Calculated properties

| compound | symmetry | theory | VB spin splitting [meV] | linear-in-k valence-band spin-splitting parameter [eV Å] | spin splitting of the conduction band [meV] | spin-splitting strength α in the conduction band [eV Å] |
|---|---|---|---|---|---|---|
| Cs₂LiBi | Cmcm, no. 63 | r²SCAN with spin–orbit coupling | 0.00 | 0.00 | 0.00 | 0.00 |